Calculated properties

Crystal  Space group  System  Theory  Remark  Shortest Ni-Si distance (among the unstrained crystal's neighbours, at the highest stress) [Å]  Longest Ni-Si distance (among the unstrained crystal's neighbours, at the highest stress) [Å]  Shortest Si-Si distance (among the unstrained crystal's neighbours, at the highest stress) [Å]  Longest Si-Si distance (among the unstrained crystal's neighbours, at the highest stress) [Å]
NiSi2  Fm-3m  fluorite-type structure, in tension along [110], other stresses relaxed  r2SCAN  past the first instability in r2SCAN  2.29  2.61  2.36  2.98